First-principles data

According to AM05, InBiSnS (R3m, no. 160) has a theoretical band gap of 0.00 eV.
According to HSE06, Pt₃Ni₂Au (P4/mmm, no. 123) (under an applied pressure of 10 GPa) (remark: doubtful; without LO-TO splitting) has a highest phonon wavenumber at q = 0 (without LO–TO splitting) of 271 cm^-1.